Calculated properties

According to r2SCAN with HSE06 band edges, copper-site manganese in CuNdS2 (space group P2_1/c, No. 14) (in the growth environment that most promotes this defect) has an energy of formation for net charge +1 with the electron chemical potential at the VBM of -0.30 eV and an energy of formation for net charge 0 with the electron chemical potential at the VBM of 1.48 eV.
According to r2SCAN, Al10Ir2Ca (space group Cmcm, No. 63) has a Vzz at the Ir nucleus of 5.27 ×10²¹ V/m² and an asymmetry parameter η of the Ir EFG tensor of 0.33.
According to r2SCAN+U, AlNiLi2O4 (space group P2/m, No. 10) has an energy offset ΔE to the next same-spin valence band of 0.03 eV.
According to r2SCAN, AuPtSc2 (space group Pmc2_1, No. 26) has a Vzz at the Pt nucleus of -18.7 ×10²¹ V/m², an asymmetry parameter η of the Pt EFG tensor of 0.47, a Vzz at the Au nucleus of -20.0 ×10²¹ V/m², an asymmetry parameter η of the Au EFG tensor of 0.86, a magnitude of e²qQ/h at the Au site of 264 MHz and a maximum gold nuclear quadrupole resonance (NQR) frequency of 147 MHz.
According to GW (G0W0 from r2SCAN), Cu2CdSiSe3S (space group Cm) has a theoretical band gap of 1.72 eV.
According to r2SCAN with HSE06 band edges, oxygen-site phosphorus in tetragonal barium metatitanate (1b site (0.5, 0.5, 0.04), under growth conditions most favorable to the defect) (remark: further charges may be stable; By its imaginary polar vibration the perfect crystal would distort at 0 K, and these numbers are for the undistorted form) has an energy of formation for net charge +3 with the electron chemical potential at the VBM of -3.76 eV, an energy of formation for net charge +1 with the electron chemical potential at the VBM of 1.58 eV, an energy of formation for net charge 0 with the electron chemical potential at the VBM of 4.17 eV and an energy of formation for net charge -1 with the electron chemical potential at the VBM of 6.43 eV.
At the HSE06 level, CrCoRb2S4 (space group Fddd, No. 70) shows a theoretical direct band gap of 0.94 eV.
According to r2SCAN with HSE06 band edges, an aluminum interstitial in rutile tin(IV) oxide (space group P4_2/mnm, No. 136) (remark: further charges may be stable) has a trap level Et − Ev (+2/+1) of 2.74 eV and a trap level Et − Ev (+1/0) of 2.81 eV.
According to r2SCAN with spin–orbit coupling, holes in Ca4Ta2O9 (space group P-3c1) (remark: The holes are so heavy that they may hop rather than move in bands, which the calculation assumes) has a peak τ-scaled power factor σS²/τ at 900 K of 3.7 ×10¹⁰ W/(m K² s).
At the r2SCAN level, BiFr2F6 (space group P-3m1, No. 164) shows a formation energy from the elements of -2.62 eV per atom.
According to r2SCAN+U, WCrO4 (space group Cmmm, No. 65) has a Curie temperature (Tc) of 120 K, a magnetic transition temperature (MFA) of 183 K, a Curie–Weiss θ of 128 K, a spin stiffness D of 52 meV Å² and an exchange stiffness constant Aex of 1.3 pJ/m.
According to r2SCAN with spin–orbit coupling, ScFe10Si2 (space group Immm) has an orbital moment μL of Sc for b-axis magnetisation of -0.007 Bohr magnetons, an orbital moment μL of Si for b-axis magnetisation of -0.001 Bohr magnetons, a mL(Sc) with spins along the a direction of -0.008 Bohr magnetons and a mL(Si) with spins along the a direction of -0.002 Bohr magnetons.
According to r2SCAN+rVV10 with HSE06 band edges, V on Hf's site in 1T-HfS2 (space group P-3m1) (in the growth that favours it most) has a formation energy with the Fermi level at midgap of 0.49 eV.
At the r2SCAN with spin–orbit coupling level, Fe4YP2 (space group P4_2/mnm, No. 136) shows an orbital contribution to the Y magnetic moment with spins oriented along the c axis of -0.016 Bohr magnetons, an orbital contribution to the Fe magnetic moment with spins oriented along the c axis of 0.065 Bohr magnetons, an orbital contribution to the P magnetic moment with spins oriented along the c axis of 0.002 Bohr magnetons, a mL(Y) with spins along the a direction of -0.015 Bohr magnetons, a mL(Fe) with spins along the a direction of 0.065 Bohr magnetons and a mL(P) with spins along the a direction of 0.002 Bohr magnetons.
At the r2SCAN with spin–orbit coupling level, Heusler Ru2MnGa (space group Fm-3m) shows a magnetocrystalline anisotropy constant of -0.15 MJ/m³ and a magnetic anisotropy ΔE of -0.050 meV per magnetic atom.
At the r2SCAN with spin–orbit coupling level, InSb3S6 (space group P2_1/m, No. 11) (remark: The undoped crystal's own electrons and holes change the coefficient by 10 μV/K or more up to 10¹⁸ per cm³ at 900 K, and the second set's often at heavier doping and lower temperature too. Those values hang on the gap, and on giving electrons and holes the same relaxation time. r2SCAN usually makes a gap too narrow. HSE06 gives these bands a gap of 1.73 eV) shows a ratio of electrical conductivity to relaxation time at 600 K without doping of 3.7e-05 ×10¹⁸ per Ω m s.
According to r2SCAN+rVV10 with HSE06 band edges, rhombohedral YOF (0001) with a cubic PbS (111) overlayer (remark: this method missed its lab check) has a conduction-band offset (film minus the substrate) of -2.84 eV.
At the r2SCAN level, IrMgCa4 (space group C2/c, No. 15) shows a magnitude of e²qQ/h at the Ir site of 650 MHz and a maximum iridium nuclear quadrupole resonance (NQR) frequency of 328 MHz.
At the r2SCAN with spin–orbit coupling level, GdTlNa2O4 (space group Fmmm, No. 69) shows an orbital moment μL of Gd for b-axis magnetisation of 0.018 Bohr magnetons and a mL(Gd) with spins along the a direction of 0.017 Bohr magnetons.
At the r2SCAN+rVV10 shifted to the HSE06 gap level, C11H4O3S2 (space group P2_1, No. 4) shows a direct contribution to the absorption coefficient at 589 nm of 11 per μm.
According to r2SCAN, the 197Au Mössbauer spectrum of Pd2AuSe3 (space group P-3m1) has a quadrupolar splitting for Au of -0.70 mm/s, a Vzz at the Au nucleus of -6.65 ×10²¹ V/m² and an asymmetry parameter η of the Au EFG tensor of 0.00.
According to r2SCAN, the 193Ir Mössbauer spectrum of Ir2Al3 (space group P-3m1) has a quadrupolar splitting for Ir of -0.30 mm/s, a Vzz at the Ir nucleus of -1.91 ×10²¹ V/m² and an asymmetry parameter η of the Ir EFG tensor of 0.00.
According to r2SCAN+rVV10 shifted to the HSE06 gap, FeK2Se2 (space group Ibam, No. 72) has a refractive index at 589 nm of 1.89.
At the r2SCAN level, LiHSeO3 (space group P212121) (at 300 K) shows a phonon frequency at which cumulative κ_lat reaches 50% of the total of 45 1/cm.